First-principles data

formula; space group; system; functional; remark; result
monoclinic InSbNb₂O₈; C2; -; WC; -; mean electron mass 0.93 m_e
monoclinic tantalum tin platinum selenide TaSnPt₂Se₈; Pm; -; r2SCAN+D3(BJ); -; mean spacing of the layers 5.875 Å
Ba-Sr compound BaSr; -; (001)-oriented film, film thickness ~10 Å; DFT-LDA; -; work function 2.55 eV
(001) orthorhombic Au₂GeSb surface; Pmmn; 14.8 Å thick; r2SCAN+SOC; -; work function 4.68 eV
(100) orthorhombic titanium niobium vanadium oxide Ti₂NbVO₈ surface; Imm2; 9.8 Å thick; MS-B86bl; -; work function 4.59 eV
Cd2ZnSeTe2; I-4m2; (100) surface, 4.4 Å film; DFT (PBEsol); -; electron affinity 3.56 eV
(101) tetragonal Ba-In compound Ba₉In₄ surface; I4/m; 5.4 Å thick; DFT (PBEsol); -; density of states within about 0.2 eV of the Fermi level 0.985 states/eV per atom
T′-La-438; -; -; PBEsol+DMFT; -; "largest lasting moment of a d shell in the paramagnet 0.475 μB; largest instantaneous moment of a d shell 1.055 μB"
TiAu3Zn2; P4/mmm; Cu substituting for Zn, 1 in 8; HSE06 hybrid DFT; -; "density of states within about 0.4 eV of the Fermi level 0.337 states/eV per atom; spin polarisation near the Fermi level 9.62 %; net spin moment of the cell 4.609 μB; largest spin moment on one atom 0.948 μB"
trigonal Al₂In₂AsSb₃; P3m1; -; DFT (PBEsol); -; lowest optical phonon at the zone centre (negative if imaginary) 30.00 cm⁻¹
cubic Nb₃Sb₂Te₅; I4̄3m; -; CAM-B3LYP; doubtful: the step to a band edge, which was taken from another method's bands, may not hold here; "calculated widest gap near the Fermi level 3.604 eV; calculated gap between filled and empty levels 3.604 eV"
CoPt2Al4; C2/m; -; HSE06 hybrid DFT; -; density of states within about 0.4 eV of the Fermi level 0.138 states/eV per atom
Ir5Al6; Immm; -; r2SCAN+rVV10; -; energy of formation -0.96 eV/atom
tetragonal Nb-Ir-Rh compound Nb₂Ir₉Rh; P4/mmm; neutral Rh vacancy, vs. pure elements, 48 atoms/cell; DFT (PBEsol); -; defect formation energy 1.71 eV
cubic Ta-Pt-Al-In compound Ta₄Pt₄AlIn₃; P4̄3m; -; HSE06 hybrid DFT; -; elastic Debye temperature 306.2 K
cubic iridium cobalt copper silicide IrCoCuSi; F4̄3m; Pd atom occupying a Cu lattice site, site fraction 1/8; r2SCAN meta-GGA; -; "lattice constant a 5.748 Å; mean distance from the doped site to its 8 nearest neighbours 2.551 Å; change in volume per atom 1.334 %"